Au2SnSr (No. 194), 197Au Mössbauer spectrum by r2SCAN → quadrupole splitting ΔE_Q of Au 1.44 mm/s, principal EFG component V_zz at the Au site 13.6 ×10²¹ V/m², asymmetry parameter η of the Au EFG tensor 0.00
Au2Gd3In3Rh (No. 189), 197Au Mössbauer spectrum by r2SCAN → quadrupole splitting ΔE_Q of Au 3.13 mm/s, principal EFG component V_zz at the Au site 29.5 ×10²¹ V/m², asymmetry parameter η of the Au EFG tensor 0.07
F4LiMn (No. 109) by r2SCAN + SOC → Mn orbital magnetic moment (spin quantization axis along c) -0.004 μ_B, m_L(Mn) with spins along the a direction -0.014 μ_B
Cs2F6Os (No. 164) by r2SCAN → absolute value of the nuclear quadrupole coupling constant of osmium 820 MHz, highest-frequency Os NQR line 417 MHz
SrZrSi2O7 (C2) by r2SCAN → u_rms(Si) along a at 298 K 0.060 Å, square root of the b-axis mean-square displacement of Si at 298 K 0.065 Å, √⟨u_c²⟩ of Si at 298 K 0.062 Å, u_rms(O) along a at 298 K 0.086 Å, square root of the b-axis mean-square displacement of O at 298 K 0.084 Å, √⟨u_c²⟩ of O at 298 K 0.087 Å
As4Ba3Sb2Sr3 (No. 189) by r2SCAN+rVV10 shifted to the HSE06 gap → direct absorption coefficient at 589 nm 16 per μm
Ge2IrPdY (No. 119), 193Ir Mössbauer spectrum by r2SCAN → quadrupole splitting ΔE_Q of Ir -1.56 mm/s, principal EFG component V_zz at the Ir site -10.1 ×10²¹ V/m², asymmetry parameter η of the Ir EFG tensor 0.00
Cu(100)/NbAs(001) interface by r2SCAN+rVV10 (remark: the work of separation and contact potential missed their lab checks) → work of separation 2.51 J/m², shortest interatomic distance across the interface 2.47 Å, contact potential difference (CPD) 0.21 eV
amorphous Mo74Al26 by r2SCAN (remark: a learned potential made the glass) → Young's modulus 138.493 GPa
AsIrLa4Te2 (No. 10) by r2SCAN+rVV10 → G 22.1 GPa, Young's modulus 59.3 GPa, Poisson coefficient 0.34, inverse volume compressibility 61.7 GPa, universal anisotropic index 3.3, B/G ratio 2.80
WFe2Ni (P4/mmm) by r2SCAN → universal anisotropic index 11
O4SbSn (No. 65), at a temperature of 300 K by r2SCAN → κ_ph 7.3 W m-1 K-1, κ_L (isotopically pure) 7.3 W m-1 K-1, lattice thermal conductivity of a polycrystal with 100 nm grains 5.4 W m-1 K-1, lattice thermal diffusivity 2.9 mm²/s, heat-capacity-weighted phonon–phonon linewidth in per cent of frequency 2.7